DFT results

[the Boltzmann equation for a metal (on r2SCAN's electron-phonon coupling, with PBEsol's spin-orbit correction)] CaIrIn4 (Pmma): electron mean free path λ at 300 K (r2SCAN, with any SOC correction) = 14.6 nm, resistivity due to phonon scattering at 300 K, calculated with the r2SCAN functional and any correction for spin-orbit interaction = 23.43 μΩ·cm, r2SCAN resistivity of a square wire of width 8 nm at 300 K, including any spin-orbit correction = 31.4 μΩ·cm, r2SCAN Drude scattering time τ of electrons at 300 K, including any SOC correction = 19.1 fs, ratio of the largest to the smallest principal resistivity = 2.79, ρ_ph(300 K) along the most conductive axis = 14.62 μΩ·cm
[HSE06 hybrid DFT] ilmenite-type ZnMnO3: calculated E_g^dir = 3.44 eV
[r2SCAN+U] K2NaMnO4 (Fddd): formation energy = -1.82 eV/atom
[r2SCAN meta-GGA] La2GaN3 (10-1) (C2/c): surface energy per unit area = 1.07 J m-2
[isotropic Eliashberg theory in r2SCAN] Nd5AsSe4 (Immm), spin-orbit: if heavy: isotropic Eliashberg T_c (r2SCAN, SOC-corrected where applicable) = 1.5 K
[r2SCAN+rVV10, for the best-conducting or the mean polarisation] Zr5Sn3Si (P63/mcm) (remark: above a zero of ε1 at 1.15 eV that is too damped to count): E_pl of the lowest plasmon mode (best-conducting or average polarization) = 16.66 eV
[r2SCAN+U] TiGe2O6 (C2/c): volumetric mass density = 4.14 g/cm³, energy relative to competing phases = 51 meV per atom
[Boltzmann equation in the hybrid HSE06, with S's mass set to 79] Mg3Se2S (P-3m1), temperature: 300, mass of: S, mass: 79.0: relative coherence contribution to the lattice thermal conductivity at 300 K (BTE, HSE06, mass of one element modified) = 4.78 %, HSE06-BTE ratio of four-phonon to total scattering for heat-conducting modes at T = 300 K, with the mass of one atomic species altered = 12.3 %, phonon mean free path at 50% cumulative lattice thermal conductivity at 300 K (BTE, HSE06, one element's mass changed) = 19.1 nm, lattice thermal conductivity along the a axis at 300 K from the Boltzmann transport equation using HSE06, with the mass of one element altered = 5.27 W/(m·K), BTE-calculated LTC along the b axis at 300 K using the HSE06 hybrid functional with one element assigned a different mass = 5.27 W/(m·K), κ_ph parallel to c at 300 K from the Peierls–Boltzmann equation at the HSE06 level, with one element assigned a different mass = 6.18 W/(m·K)
[r2SCAN meta-GGA] Li2Ta4O11 (R-3c): G = 53 GPa, Young's modulus of elasticity = 143 GPa
[r2SCAN meta-GGA] KLaTiNbO6 (F-43m), (211) surface: surface energy per unit area = 1.27 J m-2
[r2SCAN meta-GGA] Cu2HgSiTe3Se (Cm): B_0 = 56 GPa
[HSE06+D3] K4CdAs2 (R-3m): total magnetic moment per atom = 0.00 μB/atom
[r2SCAN meta-GGA] Hf2Ge (I4/mcm): phonon-limited resistivity at 300 K along the most conductive direction (r2SCAN) = 13.45 μΩ·cm, resistivity ratio of the least conductive to the most conductive direction at the r2SCAN level = 2.62, phonon-limited resistivity at 77 K from the Ziman formula (r2SCAN) = 3.92 μΩ·cm, temperature coefficient of the phonon-limited resistivity at 300 K in r2SCAN = 0.356 % per K, r2SCAN Drude scattering time τ at 300 K = 14.7 fs, plasma energy ħω_p (r2SCAN) = 3.82 eV
[r2SCAN meta-GGA] LaPS (Pnma), (001) surface: IP = 5.10 eV
[r2SCAN meta-GGA] Sr6CdHf(BO3)6 (R-3), (02-21) surface: surface energy per unit area = 0.98 J m-2
[r2SCAN+rVV10] Sc7In3 (Immm) (remark: the magnetic order is undecided): total magnetic moment per atom = 0.38 μB/atom
[r2SCAN meta-GGA] La3Bi3O11 (110) (Pn-3) (remark: perhaps lowered by a distortion): surface energy per unit area = 0.51 J m-2
[r2SCAN+U] LiNiTiO4 (Imma): calculated bandgap = 0.64 eV
[r2SCAN meta-GGA] Sc2Al3 (Fdd2): volumetric mass density = 2.95 g/cm³, energy relative to competing phases = 58 meV per atom, cohesive energy E_c = 4.22 eV/atom, N(E_F) = 0.72 per eV per atom
[r2SCAN meta-GGA] Sr2Si5N8 (Pmn21): volume per atom = 12.1 Å3/atom
[r2SCAN+U with the gap of HSE06, with independent particles] double perovskite strontium nickel tungstate (I4/m): film extinction coefficient at 193 nm = 1.55, index of refraction of the film at 193 nm = 1.66
[HSE06 hybrid DFT] Mg3ZnSe4 (P-43m): volume per atom = 25.6 Å3/atom
[r2SCAN meta-GGA] PmZn3 (P63/mmc): Fermi-surface variation of the superconducting energy gap Δ calculated with r2SCAN = 28 %, r2SCAN superconducting coherence length in the clean limit = 160 nm, intrinsic London penetration depth = 62 nm, λ_ep⟨(ħω)²⟩ with the r²SCAN functional = 92 meV², ω_log (r2SCAN) = 7.5 meV
[r2SCAN+rVV10] Sn3Te4 (R-3m): volume per atom = 31.8 Å3/atom
[r2SCAN meta-GGA] Pt5B2 (001) (C2/m): surface energy per unit area = 1.23 J m-2
[r2SCAN meta-GGA] Ba2TmCu3O7 (Pmmm) (remark: 4f moments left out): total magnetic moment per atom = 0.00 μB/atom
[r2SCAN+rVV10] Hf2Pd (I4/mmm): formation energy = -0.52 eV/atom
[r2SCAN meta-GGA] Sr2CuN2 (211) (I4/mmm): electron work function = 2.39 eV
[r2SCAN meta-GGA] HoRu2B2 (110) (Fddd): surface energy per unit area = 2.13 J m-2
[r2SCANh] Al2Ge2O7 (C2/c): calculated E_g^dir = 5.47 eV, volumetric mass density = 4.13 g/cm³, energy relative to competing phases = 29 meV per atom
[Boltzmann equation in r2SCAN] Bi2PdO4 (P4/ncc): relative coherence contribution to the lattice thermal conductivity at 300 K (BTE, r2SCAN) = 5.00 %, ratio of κ_L in the most conductive direction to that in the least conductive at 300 K (Boltzmann transport, r²SCAN) = 1.17, lattice thermal conductivity along the least conductive direction at 300 K (BTE, r2SCAN) = 4.85 W/(m·K), mean relative phonon linewidth at 300 K (BTE, r2SCAN) = 2.20 %, average κ_L at 300 K (BTE, r2SCAN) = 5.12 W/(m·K)
[an independent-particle absorption spectrum (r2SCAN, shifted to HSE06's gap)] CuHgInTe3 (C2221): calculated absorption onset offset E_onset − E_g = 0.05 eV, Δn(589 nm) = 0.069, refractive index at a wavelength of 589 nm = 3.98